Simulation summary

crystal & system & theory & remark & reaction energy from the separated reactants to the adsorbed products [eV] \\
\hline
amorphous SiO₂ with 4.1 OH per 100 Å² of surface & reaction AsH3 → AsH2* + H* (with the H going to the surface's O, opening one of the surface's Si-O bonds), surface cell area 1.45 nm² & rev-vdW-DF2//r²SCAN+rVV10 & not checked against measurements; one patch of a glass that a learned potential made; the slab has a lower form & 0.67 \\